## Ge₉Si₂C (space group P3m1), neutral vacant Ge site (site 2 of 9), simulation box of 48 atoms
BEEF-vdW results
density of states within about 0.4 eV of the Fermi level: 0.159 states/eV per atom

## ZnCu₂Au (space group P4/mmm)
r²SCAN results
density of states within about 0.4 eV of the Fermi level: 0.293 states/eV per atom